amorphous InGaZnO₄ quenched at 3 K/ps, In atom (neighbours O at 2.05, 2.11, 2.13, 2.17, 2.42 and 2.43 Å; nearest metal Ga at 3.10 Å; 5.82 Å from the defect) at an O vacancy holding one H (charge 0; as H on metal; the missing O was bonded to 2 In, 1 Ga and 1 Zn; nearest metals Zn at 1.9 Å, Ga at 1.9 Å, In at 2.0 Å, In at 2.4 Å and Zn at 3.2 Å) | LAK on r2SCAN geometries (remark: not checked against measurements; a learned potential made the glass; it may ionize in a larger cell; the isotropic part lacks core polarization; this form is never the stable one in HSE06) | ¹¹⁵In isotropic hyperfine coupling constant: 57.9 MHz | weakest principal hyperfine coupling to the indium-115 nucleus: 54.2 MHz | principal hyperfine parameter Aii of ¹¹⁵In (second largest in magnitude): 54.7 MHz | strongest principal hyperfine coupling to the indium-115 nucleus: 64.6 MHz